Calculated properties

Compound  Space group  Case  Theory  Remark  Forward hop barrier [eV]
cubic niobium metal  Im-3m  exchange of a solute Ru atom with a neighboring Nb vacancy, jump vector (0.5, 0.5, 0.5) in fractional coordinates, jump length 2.86 Å  DFT (PBEsol)  not checked against measurements  1.32
cubic elemental silver  Fm-3m  exchange of a solute In atom with a neighboring Ag vacancy, jump vector (0, 0.5, 0.5) in fractional coordinates, jump length 2.9 Å  RPBE  not checked against measurements  0.35